Simulation summary

GGA-PBEsol predicts that TaVGa (space group Imma) has a bulk modulus of 195 GPa.
DFT-LDA predicts that a sheet of SnGeSe₄ has an electron affinity of 5.70 eV.
PBEsol+DMFT predicts that orthorhombic Hf₂TaFe (space group Fmmm, no. 69) has a highest long-lived on-site d-electron moment in the paramagnetic (PM) phase of 0.632 μ_B, a largest equal-time local magnetic moment of any d shell of 1.784 μ_B and a quasiparticle mass enhancement 1/Z of 1.544.
GGA-PBEsol gives monoclinic Ba₆PN₂ (space group C2/m, no. 12) (remark: doubtful: it relaxed to a cell whose proportions differ from the given one's by over 8%) a DOS within ~0.2 eV of EF of 0.673 states/eV per atom.
r²SCAN+SOC gives a neutral Sr interstitial in SrLaSi4 (space group I-4m2) (30-atom cell) a DOS within ~0.4 eV of EF of 0.348 states/eV per atom.
PET-OMAD-S (machine-learned potential) predicts that tetragonal TiTaSn (space group I4/mmm, no. 139) has a ΔHf of -0.26 eV/atom.
GGA-PBEsol predicts that tetragonal Ba₂SnBi₂ (space group P4/mbm, no. 127) (remark: doubtful) has a DOS within ~0.2 eV of EF of 0.515 states/eV per atom.
SevenNet-0 (machine-learned potential) predicts that a neutral Cu-on-Au antisite (site 2 of 7) in Au14CuGe (space group Amm2) (32-atom cell, from the pure elements) (remark: doubtful: it relaxed to a cell whose proportions differ from the given one's by over 8%) has an E_f of 0.13 eV.
r²SCAN+rVV10 predicts that the (100) surface plane of monoclinic MgNi₆In₅ (space group C2/m, no. 12) (film 13.1 angstroms in thickness) (remark: doubtful: it includes the strain energy of another functional's geometry) has a specific surface energy of 1.36 J m⁻².
WC gives the (101̄0) surface plane of hexagonal RbNiBr₃ (space group P6₃/mmc, no. 194) (film 18.8 angstroms in thickness) (remark: not the ground state; doubtful: it includes the strain energy of another functional's geometry) a specific surface energy of 0.13 J m⁻².
MS-PBEl predicts that Mg2NiO3 (space group P-3m1) has a largest local magnetic moment (spin contribution) of 1.649 μ_B.
r2SCAN meta-GGA gives orthorhombic YSc₃Ge₈ (space group C222, no. 21) a density of 5.525 g/cm^3, a mean nearest-neighbour (NN) spacing of 2.654 angstrom, a cell length a of 5.376 angstrom, a b-axis lattice constant of 16.73 angstrom, a cell parameter along the c axis of 5.378 angstrom and an average bond length from Y to its 12 closest atoms of 3.156 angstrom.
HSE06 hybrid DFT gives neutral V(La) in tetragonal LaCr₂Si₂C (space group P4/mmm, no. 123) (24-atom simulation cell) a DOS spin polarization near EF of 4.85 %, a total spin moment ms of the cell of 14.77 μ_B and a largest local magnetic moment (spin contribution) of 2.049 μ_B.
r2SCAN meta-GGA gives the (112̄0) surface plane of rhombohedral CoCuAl₃ (space group R3m, no. 160) (film 4.1 angstroms in thickness) a total magnetic moment per atom of 0.36 μB per atom.
GGA-PBEsol predicts that N substituting for Se in a sheet of SbSeCl (1 in 10) (remark: doubtful) has a vacuum work function of 6.05 eV.
r2SCAN meta-GGA predicts that the (112̄0) surface plane of rhombohedral LaNiSi₂ (space group R3̄m, no. 166) (film 5.9 angstroms in thickness) has a mean nearest-neighbour (NN) spacing of 2.488 angstrom, a separation of the film's two opposite outermost atomic planes of 4.077 angstrom and a smallest interatomic separation of 2.271 angstrom.